First-principles data

We ran HSE06 + transition-state theory with r²SCAN prefactors on amorphous indium gallium oxide (In:Ga = 3:1 in atomic ratio) with interstitial hydrogen (number of atoms: 180, sample index: 1) (remark: a learned potential made the glass; the activation energy is too high, to judge by measurements) and found that its log10 of the defect's diffusivity in cm²/s (charge +1, at 100 °C) is -18.0, its log10 of the defect's diffusivity in cm²/s (charge +1, at 200 °C) is -14.5, its log10 of the defect's diffusivity in cm²/s (charge +1, at 300 °C) is -12.2 and its log10 of the defect's diffusivity in cm²/s (charge +1, at 400 °C) is -10.6.
We ran DD-PBE0 + transition-state theory with r²SCAN prefactors on oxygen vacancy (V_O) in a-InGaZnO<sub>4</sub> (number of atoms: 168, sample index: 1) (remark: a learned potential made the glass; not checked against measurements; the highest saddle's energy is only estimated) and found that its log10 of the defect's diffusivity in cm²/s (charge +2, at 100 °C) is -23.0, its log10 of the defect's diffusivity in cm²/s (charge +2, at 200 °C) is -18.4, its log10 of the defect's diffusivity in cm²/s (charge +2, at 300 °C) is -15.4 and its log10 of the defect's diffusivity in cm²/s (charge +2, at 400 °C) is -13.3.
When amorphous gallium zinc oxide (Ga:Zn = 1:2 in atomic ratio) with interstitial hydrogen (number of atoms: 156, sample index: 3) is calculated with HSE06 + transition-state theory with r²SCAN prefactors (remark: a learned potential made the glass; the activation energy is too high, to judge by measurements), the log10 of the defect's diffusivity in cm²/s (charge +1, at 100 °C) is -18.9, the log10 of the defect's diffusivity in cm²/s (charge +1, at 200 °C) is -15.0, the log10 of the defect's diffusivity in cm²/s (charge +1, at 300 °C) is -12.5 and the log10 of the defect's diffusivity in cm²/s (charge +1, at 400 °C) is -10.8.
We ran DD-PBE0 + transition-state theory with r²SCAN prefactors on interstitial H in amorphous In-Ga-Zn oxide (In:Ga:Zn = 5:1:3) (168-atom sample no. 1) (remark: a learned potential made the glass; the activation energy is too high, to judge by measurements) and found that its log10 of the defect's diffusivity in cm²/s (charge +1, at 100 °C) is -17.1, its log10 of the defect's diffusivity in cm²/s (charge +1, at 200 °C) is -13.8, its log10 of the defect's diffusivity in cm²/s (charge +1, at 300 °C) is -11.6 and its log10 of the defect's diffusivity in cm²/s (charge +1, at 400 °C) is -10.1.